Task: estimate the PBE+D3(BJ) result for a two-dimensional structure of ordered Ta0.5Nb0.5SSe (C2/m) (thickness 1 layer).
Answer: cleaving energy 0.53 J/m²

Q: What does PBEsol give for Ta3GeSi5(001) surface (C2) (19.8 Å thin film)?
A: The WF is 4.29 eV.

Task: estimate the PBE result for Au3AgCu2Sn2 (Pm).
Answer: E_f -0.04 eV per atom

Q: What does r2SCAN give for ZrNbC2(11-20) surface (R-3m) (9.6 Å thin film)?
A: The calculated band gap is 0.00 eV.

Q: What does MACE-MPA-0 (machine-learned potential) give for Ti incorporated on the Cr sublattice in Z-phase NbCrN (1 in every 8 substituted)?
A: The energy of substitution is -0.56 eV.

Task: estimate the r2SCAN result for ordered MgS0.5Se0.5(11-20) surface (R-3m) (5.6 Å thin film) (remark: doubtful: it includes the strain energy of another functional's geometry).
Answer: surface formation energy 1.04 J/m²

Q: What does PBEsol give for PtPdSi(100) surface (C2/m) (13.1 Å thin film)?
A: The density of states within about 0.2 eV of the Fermi energy is 0.279 states/eV per atom.

Task: estimate the HSE06 result for ordered Ge0.75Si0.25 (Cm).
Answer: calculated band gap 0.74 eV